{"formula": "Sr₃Rh₂Au₂Ge₄", "sg": "Immm", "xc": "r2SCAN", "density of states at the Fermi level with spin-orbit coupling [per eV per atom]": 0.36}